Simulation summary

Crystal; Symmetry; Case; Method; Result
monoclinic K1 O2 Rb1; C2/c; uniaxially strained by +0.75% along [001]; DFT (PBEsol); lowest ω_opt(Γ) (< 0 if imaginary) 65.47 cm⁻¹
ZrGeO4; Cmmm; -; rigid-ion Morse (force field); lowest ω_opt(Γ) (< 0 if imaginary) 137.5 cm⁻¹
Sb4Se4Br3Cl; Cm; -; DFT-LDA; lowest ω_opt(Γ) (< 0 if imaginary) 25.75 cm⁻¹
orthorhombic Hf1 O2 Sc2; Immm; with the lattice vectors of Sc2HfN2; HSE06 hybrid DFT; lowest ω_opt(Γ) (< 0 if imaginary) 107.7 cm⁻¹
monoclinic Ga1 In1 N6 Sc4; P2/m; -; DFT (PBEsol); lowest ω_opt(Γ) (< 0 if imaginary) 98.28 cm⁻¹
Pd4AuSn; C2/m; -; DFT (PBEsol); lowest ω_opt(Γ) (< 0 if imaginary) 97.96 cm⁻¹
hexagonal Br1 Cs1; P63/mmc; from an initial WZ structure; DFT (PBEsol); lowest ω_opt(Γ) (< 0 if imaginary) 24.87 cm⁻¹
tetragonal Au2 Cu2 La1; I4/mmm; -; HSE06 hybrid DFT; lowest ω_opt(Γ) (< 0 if imaginary) 47.48 cm⁻¹
ZnAu2GeS2Se2; C2; -; DFT (PBEsol); lowest ω_opt(Γ) (< 0 if imaginary) 45.42 cm⁻¹
Heusler TiFe2Sn; Fm-3m; -; SevenNet-l3i5 (machine-learned potential); lowest ω_opt(Γ) (< 0 if imaginary) 107.6 cm⁻¹
A15 Mo3Sn; Pm-3n; -3% biaxial strain in the (001) plane; r2SCAN meta-GGA; lowest ω_opt(Γ) (< 0 if imaginary) 102.8 cm⁻¹
Na2MgHgF6; R3; +1% uniaxial strain along [1-100], other dimensions held; r2SCAN meta-GGA; "lowest ω_opt(Γ) (< 0 if imaginary) 104.6 cm⁻¹; ⟨ε∞⟩ 2.210; orientationally averaged refractive index in the long-wavelength limit 1.486"
NbNi3; Pmmn; +2% uniaxial strain along [010]; HSE06 hybrid DFT; lowest ω_opt(Γ) (< 0 if imaginary) 138.2 cm⁻¹
rhombohedral Ru1 Te1 Y2; R-3m; -; HSE06 hybrid DFT; lowest ω_opt(Γ) (< 0 if imaginary) 79.59 cm⁻¹
monoclinic C2 Hf1 Ti3; Pm; -; DFT (PBEsol); "lowest ω_opt(Γ) (< 0 if imaginary) 158.7 cm⁻¹; e-ph coupling constant 0.337; mean free path le of conduction electrons at room temperature 5.462 nm"
tetragonal Ga5 Rh4 Ru1; P4/mmm; with the lattice vectors of RuRh4Al5; DFT (PBEsol); lowest ω_opt(Γ) (< 0 if imaginary) 58.92 cm⁻¹
LiC2N2Br; C2/m; -; PET-MAD-S 1.6 (machine-learned potential); lowest ω_opt(Γ) (< 0 if imaginary) -190.0 cm⁻¹
Hg4SeTe3; I-42m; -; Stillinger-Weber (force field); lowest ω_opt(Γ) (< 0 if imaginary) 54.61 cm⁻¹
trigonal Al3 Ni1 Ru2; P-3m1; +4.5% biaxial strain in (0001), no Poisson relaxation; r2SCAN meta-GGA; lowest ω_opt(Γ) (< 0 if imaginary) 156.7 cm⁻¹
tetragonal Cu4 Sn1; I4/m; -; HSE06 hybrid DFT; lowest ω_opt(Γ) (< 0 if imaginary) 91.97 cm⁻¹
cyclohexasulfur (S); -; pressure: 1 GPa; HSE06+D3; lowest ω_opt(Γ) (< 0 if imaginary) 85.33 cm⁻¹
tetragonal O4 Ru1; I-42m; -; vdW-DF3-opt2; lowest ω_opt(Γ) (< 0 if imaginary) 93.31 cm⁻¹
YBiV2O8; I-4m2; -; HSE06 hybrid DFT; lowest ω_opt(Γ) (< 0 if imaginary) 82.85 cm⁻¹
tetragonal Cs1 Na1 O4 Os1; I-4; -; MACE-MPA-0 (machine-learned potential); lowest ω_opt(Γ) (< 0 if imaginary) 65.04 cm⁻¹
cubic Re1 Si1; P213; -; r2SCAN meta-GGA; lowest ω_opt(Γ) (< 0 if imaginary) 132.6 cm⁻¹
rhombohedral Al3 Ni1 W2; R-3m; uniaxially strained by -4.5% along [0001]; r2SCAN meta-GGA; lowest ω_opt(Γ) (< 0 if imaginary) 123.6 cm⁻¹
monoclinic Hg1 Li2 Se1 Sn1 Te3; Cm; uniaxially strained by +2.4% along [010]; r2SCAN meta-GGA; lowest ω_opt(Γ) (< 0 if imaginary) 32.67 cm⁻¹
trigonal Ba1 Co1 O8 Si2 Sr2; P-3m1; -; r2SCAN meta-GGA; lowest ω_opt(Γ) (< 0 if imaginary) 45.04 cm⁻¹
orthorhombic Cd5 S1 Te4; Imm2; -; DFT (PBEsol); "lowest ω_opt(Γ) (< 0 if imaginary) 29.51 cm⁻¹; average lattice thermal conductivity at room temperature 3.524 W m⁻¹ K⁻¹; average κL at room temperature (isotopically pure) 3.558 W m⁻¹ K⁻¹"
β-TeO3; -; -; DFT (PBEsol); "lowest ω_opt(Γ) (< 0 if imaginary) 197.6 cm⁻¹; average lattice thermal conductivity at room temperature 48.87 W m⁻¹ K⁻¹; phonon thermal conductivity κph in the plane normal to c at room temperature 41.72 W m⁻¹ K⁻¹; κL along the c axis at room temperature 63.18 W m⁻¹ K⁻¹; average κL at room temperature (isotopically pure) 50.54 W m⁻¹ K⁻¹"
YMoN3; Pmc21; -; HSE06 hybrid DFT; lowest ω_opt(Γ) (< 0 if imaginary) 101.6 cm⁻¹
tetragonal Te2 Ti1; I4/mmm; -; rVV10; lowest ω_opt(Γ) (< 0 if imaginary) -45.75 cm⁻¹